First-principles data

[r2SCAN] Mo2FePt9 (P4/mmm): elastic constant C13 = 208.6 GPa, elastic constant C33 = 344.7 GPa, elastic constant C44 = 117.6 GPa, largest spin moment on one atom = 3.610 μB, Poisson's ratio (Hill average) = 0.344, longitudinal speed of sound in a polycrystal = 4.560 km/s
[r2SCAN+D3(BJ)] 3R-NbS2 (R3m): elastic constant C13 = 7.69 GPa, elastic constant C33 = 51.56 GPa, elastic constant C44 = 10.66 GPa, Poisson's ratio (Hill average) = 0.270
[r2SCAN] hexagonal CrCo₇ (P6̄m2) (remark: doubtful): elastic constant C13 = 7.96 GPa, elastic constant C33 = 124.1 GPa, elastic constant C44 = 102.2 GPa, largest spin moment on one atom = 2.986 μB, orbital moment of the most magnetic element = -0.004 μB, Poisson's ratio (Hill average) = 0.190
[r2SCAN] tetragonal Ta₂WAl (P4/mmm): elastic constant C13 = 149.6 GPa, elastic constant C33 = 337.1 GPa, elastic constant C44 = 113.2 GPa, Poisson's ratio (Hill average) = 0.303, longitudinal speed of sound in a polycrystal = 4.861 km/s, transverse speed of sound in a polycrystal = 2.582 km/s